| crystal | case | functional | remark | quadrupole coupling C_Q of ¹⁷O [MHz] |
|---|---|---|---|---|
| amorphous InGaZnO$_4$ | O atom (bonded to 2 In and 2 Zn; 3.67 Å from the defect) at interstitial H (charge -1; as H on metal; nearest metals Zn at 1.7 Å, In at 1.8 Å, Zn at 2.8 Å, In at 2.8 Å and Ga at 2.9 Å) | HSE06 on r2SCAN geometries | such values missed their lab check; a learned potential made the glass; usually not the lowest form at this charge | -3.30 |